{"formula": "rutile SnO2", "sg": "P42/mnm", "case": "Ga on Sn's site next to Sb on Sn's site, in its lowest form at each charge", "xc": "HSEsol", "remark": "not checked against measurements", "lowest principal elastic dipole moment at charge 0 (positive sign: defect expands the lattice) [eV]": -13.4, "median of the three elastic dipole tensor eigenvalues for the defect with charge 0 (positive when the crystal tends to expand) [eV]": -11.0, "P1 in the 0 charge state (elastic dipole principal values ordered P1 ≥ P2 ≥ P3, positive for dilatation of the crystal) [eV]": -7.4}
{"formula": "SiH3Cl adsorbed on a PtSi(011) slab (axes b < a < c), Si-terminated and precovered with 17.7 Pt per nm²", "case": "slab cell with a surface area of 1.58 nm²", "xc": "rev-vdW-DF2", "remark": "this method missed its lab check on clean surfaces; an adsorbed state may be short-lived; it may split as it lands", "adsorption energy ΔE_ads (exothermic negative) [eV]": -0.56}
{"formula": "amorphous oxide of In and Zn in the atomic ratio 1:2", "case": "O atom (bonded to 3 In and 1 Zn; 3.76 Å from the defect) at interstitial H (charge +1; as a hydroxyl; nearest metals Zn at 2.3 Å, Zn at 2.4 Å, In at 2.5 Å, Zn at 2.5 Å and Zn at 2.6 Å)", "xc": "HSE06 on r2SCAN geometries", "remark": "such values missed their lab check; a learned potential made the glass", "¹⁷O quadrupolar coupling constant C_Q [MHz]": 2.94}
{"formula": "gaseous Hf(N(CH3)2)2(CH3)Cp", "xc": "ωB97X-D3(BJ)", "dipole moment [D]": 1.21}
{"formula": "bare TiN(100)", "case": "B atom (in B2H5; bonded to 3 H and B, and to Ti of the surface) of the adsorbed product of the step B2H6 → H* + B2H5* (B2H6 dissociates at its B-H bond), coverage 0.86 per nm²", "xc": "RPBE ΔSCF on r2SCAN+rVV10 geometries", "remark": "not checked against measurements; the product may have lower forms", "EB(B 1s) + Φ(adsorbate-free surface) − EB(B 1s, B bonded to 4 H and B in B2H6 gas) [eV]": -4.74}
{"formula": "clean monoclinic HfO2(001) surface", "case": "surface Hf atom (bonded to 6 O, and to F of the adsorbate; 1.2 Å below the adsorbate-free surface's top heavy atom) beside intact adsorbed hexafluorobutadiene, surface coverage 0.95 nm⁻²", "xc": "PBEsol ΔSCF on r2SCAN+rVV10 geometries", "remark": "its lab check passed, but had no case like this; the surface is metastable, as it has a lower form; its calibration, in a metal, may not carry over; at best metastable, as a reacted form is lower; a bond of the surface opens; less sure for a transition metal in a compound", "EB(Hf 4f7/2) (adsorbate-free surface E_vac = 0, calibrated to one experimental line) [eV]": 22.01}
{"formula": "am-SiO2 with a surface OH concentration of 4.1 per nm²", "case": "C atom (in C6H18N3Ta; bonded to 3 H and N; one of 6 alike) of the adsorbed product of the step O-H* + O-Ta(NMe2)4* → (O)2Ta(NMe2)3* + HNMe2 (earlier: Ta(NMe2)5 binds at O-H and loses NMe2 as HNMe2), surface coverage 0.69 nm⁻²", "xc": "r2SCAN ΔSCF on r2SCAN+rVV10 geometries", "remark": "its lab check passed, but had no case like this; one small patch, and a learned potential made the glass; the surface is metastable, as it has a lower form; the product may have lower forms", "EB(C 1s) (adsorbate-free surface E_vac = 0, calibrated to one experimental line) [eV]": 290.91}
{"formula": "reaction Al(C2H5)3* → Al(C2H5)2* + C2H5* on Al/Rh-terminated RhAl(110) precovered with 5.9 Cl per nm²", "case": "slab cell with a surface area of 1.01 nm²", "xc": "rev-vdW-DF2", "remark": "this method missed its lab check on clean surfaces' barriers; the saddle has no imaginary mode on a rigid slab; the layer rearranges into a higher form than its reference, and a lower one may exist; any barrier to entering the layer is left out", "apparent activation energy relative to the gas-phase reactant [eV]": -0.69}
{"formula": "dissociation of adsorbed CHCN into adsorbed CH and CN on Al/Cu-terminated η2-CuAl(001) (axis setting b < c < a)", "xc": "harmonic transition-state theory on optB88-vdW//rev-vdW-DF2", "remark": "the same calculation in rev-vdW-DF2 missed its lab check on barriers", "log10 k_fwd (s⁻¹) at 200 °C": -7.5, "log10 k_fwd (s⁻¹) at 300 °C": -3.8, "log10 k_fwd (s⁻¹) at 400 °C": -1.2, "300 °C reverse rate constant per site at unit coverages, log10(k/s⁻¹)": 0.8}
{"formula": "single interstitial Co atom in a-AlN", "case": "q = 0, average of the lowest-energy sites of the cells", "xc": "DFT (r2SCAN)", "remark": "a learned potential made the glass", "electrons lost by Co according to Bader charge analysis [e]": -0.30, "N↑ − N↓ [μ_B]": 1}
{"formula": "zinc-blende GaP", "sg": "F-43m", "case": "Cd on Ga's site next to a vacancy of P, charge -2", "xc": "DFT (r2SCAN)", "mean QTAIM charge q(Ga) of 4 atoms 4.1 Å from the centre of the defect [e]": 0.79, "Bader charge on a single P atom at 4.3 Å from the defect centre [e]": -0.80, "mean QTAIM charge q(P) of 2 atoms 4.6 Å from the centre of the defect [e]": -0.80}
{"formula": "gaseous WCl5(NEt2)⁺", "case": "doublet, cation of: pentachloro(diethylamido)tungsten", "xc": "ωB97X-D3(BJ)", "remark": "the ion is at best metastable", "ZPE [eV]": 4.022}
{"formula": "transgranular (lattice) diffusion of Re in fcc Rh", "xc": "RPBE", "remark": "the same calculation in r2SCAN missed its lab check; not relaxed in its magnetic state", "Qd, including any defect formation [eV]": 4.20}
{"formula": "amorphous 1:2:1 indium-gallium-zinc oxide", "case": "17 non-hydroxyl O atoms (those within 4 Å of the defect) at an O vacancy holding two H (charge +2; as one H on metal and a hydroxyl; the missing O was bonded to 2 Ga and 1 Zn; nearest metals Ga at 1.7 Å, Zn at 2.1 Å, Ga at 2.9 Å, Ga at 3.1 Å and Zn at 3.3 Å)", "xc": "DFT (r2SCAN)", "remark": "not checked against measurements; a learned potential made the glass; includes a lasting rearrangement of the glass; without the cell's charged background, about 0.2 eV higher per unit of positive charge", "mean initial-state ΔEB(O 1s) relative to the same atoms with no defect [eV]": 0.22}
{"formula": "amorphous 2:2:1 indium-gallium-zinc oxide", "case": "O atom (of a hydroxyl; neighbours Zn at 2.02 Å (which has 4 O), Ga at 2.03 Å (5 O), In at 2.30 Å (6 O); H at 0.971 Å; 0.97 Å from the defect) at interstitial H (charge +1; as a hydroxyl; nearest metals Ga at 2.4 Å, In at 2.5 Å, Ga at 2.5 Å, Zn at 2.6 Å and Ga at 2.9 Å), broadening = 1 eV, energy calibrated to expt. ZnO peak", "xc": "r2SCAN with a full core hole", "remark": "such values missed their lab check; a learned potential made the glass", "rising-edge energy at 0.25 Mb in the O K-edge absorption spectrum [eV]": 534.11, "absorption-weighted mean photon energy ⟨E⟩ at the O K edge from 528 to 548 eV [eV]": 539.35, "O K-edge XAS peak position (1st of 4 peaks) [eV]": 536.6, "O K-edge absorption peak energy (2nd of 4 peaks) [eV]": 540.0, "E_peak (O K-edge absorption, peak 3 of 4) [eV]": 543.4, "O K-edge XAS peak position (4th of 4 peaks) [eV]": 547.1}
{"formula": "reaction [Ca(H2O)8]²⁺ + SO4²⁻ ⇌ [Ca(SO4)(H2O)7] + H2O in aqueous solution", "case": "ligand, in any protonation state: sulfate", "xc": "ωB97M-V/SMD//B3LYP-D4 with 12 explicit outer waters", "remark": "this method missed its lab check; the method's mean absolute error on like measurements is 2.5 log units", "log10 K_assoc at T = 25 °C": 4.0, "standard Gibbs energy of reaction (ΔrG°) at 25 °C [kJ/mol]": -22.6}